Sr2RuH6 (Fm-3m), at 300 K | r2SCAN | phonon frequency below which 50% of the heat is carried for a grain size of 100 nm 95 1/cm | phonon frequency below which 90% of the heat is carried for a grain size of 100 nm 144 1/cm
BaZnCr2O8 (R-3), electron transport | HSE06+SOC (remark: The electrons are so heavy that they may hop rather than move in bands, which the calculation assumes) | thermoelectric power (TEP) at 300 K with doping of 1e+18 per cubic centimetre -751 μV/K | thermoelectric power (TEP) at 300 K with doping of 1e+19 per cubic centimetre -552 μV/K | thermoelectric power (TEP) at 300 K with doping of 1e+20 per cubic centimetre -354 μV/K | thermoelectric power (TEP) at 300 K with doping of 1e+21 per cubic centimetre -157 μV/K
Sr6PN2F3 (C2/m) | r2SCAN (remark: has imaginary modes) | softest phonon mode frequency (negative if unstable) -83 1/cm | ω_max 427 1/cm | highest Γ-point LO phonon wavenumber 426 1/cm
Cu2InAlS4 (I-42m), electron transport | r²SCAN+SOC (remark: The undoped crystal's own electrons and holes change the coefficient by 10 μV/K or more up to 10¹⁸ per cm³ at 900 K, and the second set's often at heavier doping and lower temperature too. Those values hang on the gap, and on giving electrons and holes the same relaxation time. r2SCAN usually makes a gap too narrow. HSE06 gives these bands a gap of 1.75 eV) | thermoelectric power (TEP) at 600 K with doping of 1e+18 per cubic centimetre -388 μV/K | thermoelectric power (TEP) at 600 K with doping of 1e+19 per cubic centimetre -201 μV/K | thermoelectric power (TEP) at 600 K with doping of 1e+20 per cubic centimetre -72 μV/K